Simulation summary

r2SCAN meta-GGA run on coincidence interface of C54 TiSi2(001) with Ta-terminated WC-type TaN(0001), 7:19 surface cell match, 4.2° rotation, TaN strained by -1.2% and -1.8%, a < b < c setting (remark: not checked against measurements; an idealized interface) finished: work of cleaving inside the TiSi2, leaving its interfacial layer attached = 2.88 J/m²